Simulation summary

- Ag5BiTe6 in C2/m: r2SCAN meta-GGA minimum interatomic distance 2.839 angstrom
- Sr2Ru3O8 in C2/m: r2SCAN meta-GGA minimum interatomic distance 1.978 angstrom
- NaNiO2 in P21/c: HSE06 hybrid DFT minimum interatomic distance 1.885 angstrom
- Pt<sub>3</sub>S<sub>2</sub>Se<sub>2</sub>Te<sub>2</sub> in C2/m, #12: DFT (PBEsol) minimum interatomic distance 2.370 angstrom
- K<sub>2</sub>TiBr<sub>4</sub>I<sub>2</sub> in C2/m, #12: HSE06 hybrid DFT minimum interatomic distance 2.497 angstrom
- MgPb<sub>4</sub>Se<sub>5</sub> in C2/m, #12: HSE06 hybrid DFT minimum interatomic distance 2.794 angstrom
- Au<sub>5</sub>Ga<sub>2</sub>Ge<sub>2</sub> in C2/m, #12: r2SCAN meta-GGA minimum interatomic distance 2.538 angstrom
- Zr<sub>2</sub>PtGe in P2<sub>1</sub>/m, #11: r2SCAN meta-GGA minimum interatomic distance 2.624 angstrom
- Ag<sub>3</sub>Al in C2/m, #12: r2SCAN meta-GGA minimum interatomic distance 2.842 angstrom
- HfV2O6 in C2/m: HSE06 hybrid DFT minimum interatomic distance 1.660 angstrom
- AgCuAl in P2<sub>1</sub>/m, #11: r2SCAN meta-GGA minimum interatomic distance 2.619 angstrom
- Ca5MnP4 in Cm: r2SCAN meta-GGA (remark: not the ground state) minimum interatomic distance 2.526 angstrom